r2SCAN+rVV10 run on orthorhombic ScGeTe₄ in Cmc2₁, #36, 3 GPa finished: largest Sc–ligand distance in the first coordination shell = 3.051 Å, relative change in volume ΔV/V0 = -8.310 %
DFT (r2SCAN) run on orthorhombic Sc₃S in Cmcm, #63, uniaxial strain ε = -1.5% along [010] finished: largest Sc–ligand distance in the first coordination shell = 2.804 Å, average transverse strain = 0.328 %
DFT (r2SCAN) run on orthorhombic ScTaC₂ in Pmmn, #59, uniaxial strain ε = -2% along [100] finished: largest Sc–ligand distance in the first coordination shell = 2.340 Å, average transverse strain = 0.397 %
DFT (r2SCAN) run on orthorhombic HfScRu in Pmmm, #47, uniaxial strain ε = +0.75% along [010] finished: largest Sc–ligand distance in the first coordination shell = 3.245 Å, average transverse strain = -0.254 %
DFT (r2SCAN) run on CrB-type scandium monosilicide in Cmcm, #63, 4 GPa finished: largest Sc–ligand distance in the first coordination shell = 2.924 Å, relative change in volume ΔV/V0 = -3.439 %
DFT (r2SCAN) run on orthorhombic Sc₃CuO in Cmcm, #63 finished: largest Sc–ligand distance in the first coordination shell = 2.262 Å
DFT (r2SCAN) run on YScO3 in Pnma, +1% uniaxial strain along [100] finished: largest Sc–ligand distance in the first coordination shell = 2.123 Å, average transverse strain = -0.327 %
DFT-PBEsol run on orthorhombic ScFeC₂ in Amm2, #38, (001)-plane biaxial strain: +1.6% finished: largest Sc–ligand distance in the first coordination shell = 2.858 Å, out-of-plane strain ε⊥ for the (001) orientation = -1.245 %
hybrid DFT (HSE06) run on orthorhombic scandium(III) telluride in Fddd, #70, 1 GPa finished: largest Sc–ligand distance in the first coordination shell = 2.930 Å, relative change in volume ΔV/V0 = -2.457 %
DFT (r2SCAN) run on ScZr2In3 in Cmmm finished: largest Sc–ligand distance in the first coordination shell = 3.166 Å
DFT (r2SCAN) run on orthorhombic LaSc₂Si₄ in Immm, #71, (001)-plane biaxial strain: -1% finished: largest Sc–ligand distance in the first coordination shell = 2.863 Å, out-of-plane strain ε⊥ for the (001) orientation = 0.432 %
DFT (r2SCAN) run on orthorhombic BaScCuSe₃ in Cmcm, #63, uniaxial strain ε = -3% along [100] finished: largest Sc–ligand distance in the first coordination shell = 2.744 Å, average transverse strain = 0.750 %